Relaxed structures from a DFT study of Ga on Si's site next to Mg on Si's site in SiC (P63mc); 4H polytype, on the hexagonal site of Si and the quasi-cubic site of Si

They can include metastable forms, forms that only their symmetry keeps from distorting, and reference structures, such as a clean host or a free molecule. Many lattices were held, and may come from another functional. Learned potentials proposed many of the starting structures, and made any amorphous part.

A supercell with the defect (80 C, 1 Ga, 1 Mg and 78 Si atoms, net moment 3 μB), relaxed in HSE06:
160
Lattice="-6.1558 10.6622 0 7.6948 -2.6655 -10.0772 -12.3116 -5.3311 0" pbc="T T T"
Si -4.577 -2.68 -10.07
Si -9.239 0.037 -10.068
Si -6.142 0.042 -10.071
Si 3.041 -0.046 -10.051
Si 1.499 2.649 -10.075
Si -10.762 2.67 -10.073
Si -4.615 2.683 -10.073
Si -1.555 2.662 -10.075
Si -6.118 -5.367 -10.044
C -6.136 -5.342 -8.163
C -3.074 -5.332 -8.186
C -4.609 -2.666 -8.184
C -1.537 -2.667 -8.187
C 1.533 -2.669 -8.191
C 4.62 -2.662 -8.194
C -9.233 0.005 -8.186
C -6.154 0.005 -8.189
C -3.08 0.001 -8.188
C -0.006 -0.004 -8.193
C 3.06 -0.014 -8.167
C -10.768 2.666 -8.186
C -7.697 2.667 -8.192
C -4.617 2.671 -8.186
C -1.543 2.666 -8.188
C 1.534 2.664 -8.192
C -6.154 5.329 -8.186
C -3.077 5.334 -8.189
C 0 5.331 -8.189
C -7.693 -2.668 -8.008
Si -3.071 -3.557 -7.553
Si -0.001 -3.557 -7.556
Si -4.616 -0.887 -7.555
Si -1.543 -0.889 -7.557
Si 1.526 -0.896 -7.551
Si 4.617 -0.888 -7.557
Si -9.234 1.78 -7.553
Si -6.16 1.782 -7.559
Si -3.081 1.779 -7.552
Si -0.005 1.772 -7.562
Si -7.693 4.441 -7.557
Si -4.614 4.446 -7.551
Si -1.542 4.443 -7.555
Si 1.537 4.441 -7.561
Si -3.079 7.113 -7.565
Si 0 7.11 -7.561
Si -4.605 -6.226 -7.542
Si -6.135 -3.567 -7.544
Si -7.695 -0.871 -7.545
Si 3.057 1.762 -7.547
C -7.693 -6.211 -5.665
C -9.24 -3.558 -5.65
C -3.076 -3.555 -5.659
C -10.771 -0.891 -5.668
C -4.619 -0.887 -5.661
C -1.542 -0.888 -5.662
C 1.533 -0.887 -5.664
C -12.313 1.779 -5.667
C -9.24 1.776 -5.661
C -6.17 1.773 -5.678
C -3.081 1.78 -5.66
C 0.007 1.771 -5.68
C -10.769 4.439 -5.652
C -7.699 4.439 -5.665
C -4.615 4.445 -5.657
C -1.543 4.445 -5.66
C -6.158 7.107 -5.663
C -3.079 7.122 -5.679
C -6.144 -3.555 -5.645
C -7.697 -0.88 -5.648
Si -4.618 8.004 -5.051
Si -1.539 8.008 -5.053
Si -6.151 -5.331 -5.035
Si -7.693 -2.665 -5.043
Si -4.609 -2.66 -5.033
Si -1.537 -2.663 -5.038
Si -9.238 0.002 -5.036
Si -6.156 0.005 -5.035
Si -3.078 0.007 -5.035
Si -0.001 0.003 -5.04
Si 3.075 -0.002 -5.039
Si -10.775 2.664 -5.036
Si -7.699 2.664 -5.039
Si -4.632 2.659 -5.037
Si -1.526 2.66 -5.039
Si 1.536 2.664 -5.038
Si -9.231 5.331 -5.035
Si -6.158 5.327 -5.046
Si 0.001 5.329 -5.049
Si -3.077 5.352 -5.036
C -9.231 -5.329 -3.151
C -7.69 -2.671 -3.151
C -12.301 -0.005 -3.164
C 0.007 -0.008 -3.153
C -4.718 2.609 -3.188
C -1.442 2.616 -3.189
C -13.84 2.702 -3.167
C -6.167 5.324 -3.162
C -3.076 5.443 -3.16
C -4.625 8.024 -3.166
C -10.751 -2.665 -3.15
C -4.611 -2.662 -3.145
C -9.235 -0.003 -3.149
C -6.167 -0.019 -3.149
C -3.078 0.005 -3.145
C -10.781 2.665 -3.146
C -7.72 2.663 -3.15
C -12.307 5.341 -3.148
C -9.237 5.331 -3.148
C -7.695 7.997 -3.147
Si -13.824 0.924 -2.568
Ga -3.079 3.544 -2.553
Si -4.639 6.252 -2.567
Si -10.77 -4.441 -2.526
Si -7.693 -4.441 -2.523
Si -12.301 -1.79 -2.534
Si -9.224 -1.78 -2.523
Si -6.157 -1.784 -2.522
Si -3.075 -1.769 -2.52
Si -10.772 0.887 -2.524
Si -7.697 0.886 -2.525
Si -4.633 0.886 -2.529
Si -1.523 0.892 -2.533
Si -6.168 3.538 -2.533
Si -15.389 3.56 -2.532
Si -12.307 3.569 -2.523
Si -9.243 3.553 -2.521
Si -10.769 6.227 -2.521
Si -7.697 6.219 -2.524
Si -6.156 8.892 -2.527
C -13.633 1.018 -0.707
C -4.824 6.343 -0.706
C -10.768 -4.441 -0.626
C -12.303 -1.782 -0.624
C -9.227 -1.778 -0.623
C -6.158 -1.787 -0.624
C -10.745 0.891 -0.626
C -7.691 0.885 -0.627
C -4.633 0.857 -0.627
C -1.526 0.865 -0.629
C -3.078 3.298 -0.583
C -6.16 3.546 -0.626
C -15.387 3.56 -0.628
C -12.293 3.583 -0.626
C -9.236 3.555 -0.623
C -13.85 6.221 -0.624
C -10.772 6.227 -0.625
C -7.72 6.22 -0.626
C -9.233 8.885 -0.623
C -6.168 8.901 -0.628
Mg -3.073 5.322 -0.103
Si -10.765 -2.668 -0.001
Si -7.694 -2.669 0.001
Si -9.22 -0.006 0.001
Si -6.167 -0.017 -0.002
Si -3.078 -0.002 -0.006
Si -10.77 2.668 0
Si -7.701 2.659 -0.004
Si -15.389 5.338 -0.004
Si -10.773 7.999 0
Si -7.7 7.996 -0.001

A supercell with the defect (80 C, 1 Ga, 1 Mg and 78 Si atoms, net moment 1 μB), relaxed in HSE06:
160
Lattice="-6.1558 10.6622 0 7.6948 -2.6655 -10.0772 -12.3116 -5.3311 0" pbc="T T T"
Si 0.001 -5.335 -10.076
Si -4.576 -2.68 -10.065
Si -1.524 -2.672 -10.075
Si -9.233 0.043 -10.06
Si -6.139 0.043 -10.064
Si -3.074 0.001 -10.075
Si 1.49 2.646 -10.071
Si -10.759 2.671 -10.07
Si -4.615 2.683 -10.072
Si -1.558 2.66 -10.074
Si -6.117 -5.366 -10.039
Si 3.041 -0.047 -10.047
C -6.136 -5.34 -8.161
C -3.074 -5.332 -8.185
C -4.609 -2.666 -8.181
C -1.536 -2.666 -8.187
C 1.534 -2.668 -8.19
C 4.621 -2.662 -8.193
C -9.23 0.003 -8.184
C -6.153 0.005 -8.185
C -3.078 0.002 -8.187
C -0.004 -0.003 -8.192
C 3.063 -0.011 -8.167
C -10.767 2.665 -8.185
C -7.696 2.666 -8.192
C -4.617 2.67 -8.184
C -1.541 2.666 -8.186
C 1.538 2.663 -8.192
C -6.154 5.329 -8.186
C -3.077 5.335 -8.188
C 0.001 5.331 -8.189
C -7.685 -2.668 -8.055
Si -3.073 -3.556 -7.552
Si -0.001 -3.557 -7.557
Si -4.615 -0.888 -7.554
Si -1.541 -0.889 -7.556
Si 1.529 -0.893 -7.552
Si 4.618 -0.886 -7.557
Si -9.232 1.778 -7.551
Si -6.159 1.78 -7.557
Si -3.08 1.778 -7.55
Si -0.001 1.772 -7.561
Si 3.08 1.772 -7.552
Si -7.694 4.441 -7.558
Si -4.614 4.446 -7.551
Si -1.542 4.444 -7.554
Si 1.539 4.44 -7.561
Si -3.078 7.114 -7.566
Si 0.001 7.109 -7.561
Si -4.607 -6.224 -7.542
Si -6.151 -3.555 -7.544
Si -7.69 -0.893 -7.548
C -7.692 -6.21 -5.664
C -9.239 -3.558 -5.654
C -3.075 -3.555 -5.658
C -10.771 -0.891 -5.668
C -4.618 -0.887 -5.659
C -1.542 -0.887 -5.661
C 1.533 -0.885 -5.665
C -12.313 1.779 -5.666
C -9.239 1.776 -5.66
C -6.169 1.773 -5.676
C -3.08 1.78 -5.659
C 0.007 1.773 -5.679
C -10.769 4.439 -5.652
C -7.7 4.438 -5.666
C -4.616 4.446 -5.656
C -1.543 4.446 -5.658
C -6.158 7.108 -5.664
C -3.078 7.123 -5.679
C -6.141 -3.557 -5.644
C -7.696 -0.88 -5.65
Si -6.161 5.326 -5.051
Si -4.618 8.007 -5.056
Si -1.538 8.009 -5.054
Si -6.15 -5.328 -5.035
Si -7.692 -2.666 -5.046
Si -4.611 -2.662 -5.032
Si -1.538 -2.663 -5.039
Si -9.234 0 -5.037
Si -6.158 0.003 -5.035
Si -3.079 0.006 -5.035
Si 0 0.004 -5.041
Si 3.076 0.002 -5.04
Si -10.775 2.664 -5.036
Si -7.7 2.663 -5.039
Si -4.633 2.659 -5.037
Si -1.526 2.661 -5.038
Si 1.541 2.663 -5.039
Si -9.232 5.331 -5.036
Si 0.002 5.329 -5.049
Si -3.079 5.354 -5.037
C -9.231 -5.329 -3.15
C -7.69 -2.671 -3.151
C -12.301 -0.006 -3.163
C 0.007 -0.006 -3.153
C -4.718 2.61 -3.186
C -1.442 2.617 -3.186
C -13.84 2.702 -3.166
C -6.173 5.322 -3.168
C -3.079 5.446 -3.157
C -4.626 8.028 -3.171
C -10.751 -2.665 -3.15
C -4.611 -2.661 -3.144
C -9.235 -0.003 -3.149
C -6.167 -0.018 -3.148
C -3.077 0.005 -3.145
C -10.781 2.664 -3.146
C -7.721 2.663 -3.15
C -12.307 5.34 -3.147
C -9.239 5.33 -3.148
C -7.696 7.998 -3.148
Si -13.824 0.925 -2.568
Ga -3.081 3.548 -2.555
Si -4.652 6.255 -2.581
Si -10.769 -4.441 -2.526
Si -7.692 -4.44 -2.523
Si -12.299 -1.789 -2.532
Si -9.223 -1.78 -2.523
Si -6.157 -1.784 -2.522
Si -3.076 -1.77 -2.52
Si -10.771 0.887 -2.523
Si -7.697 0.885 -2.525
Si -4.633 0.886 -2.528
Si -1.524 0.892 -2.531
Si -6.17 3.538 -2.535
Si -15.388 3.561 -2.532
Si -12.306 3.569 -2.523
Si -9.244 3.553 -2.521
Si -10.77 6.227 -2.52
Si -7.701 6.219 -2.527
Si -6.158 8.893 -2.531
C -13.626 1.02 -0.708
C -4.856 6.359 -0.726
C -10.768 -4.441 -0.625
C -12.303 -1.781 -0.622
C -9.227 -1.779 -0.622
C -6.158 -1.787 -0.623
C -10.744 0.891 -0.625
C -7.691 0.886 -0.627
C -4.632 0.857 -0.627
C -1.526 0.864 -0.629
C -3.079 3.298 -0.585
C -6.16 3.546 -0.627
C -15.384 3.559 -0.628
C -12.292 3.582 -0.625
C -9.236 3.555 -0.623
C -13.85 6.221 -0.624
C -10.773 6.227 -0.624
C -7.725 6.221 -0.628
C -9.233 8.885 -0.623
C -6.169 8.897 -0.631
Mg -3.086 5.338 -0.102
Si -10.764 -2.667 0
Si -6.166 -0.017 -0.001
Si -3.078 -0.003 -0.004
Si -7.702 2.658 -0.004
Si -15.387 5.338 -0.002
Si -10.773 7.999 0
Si -7.702 7.995 0.001
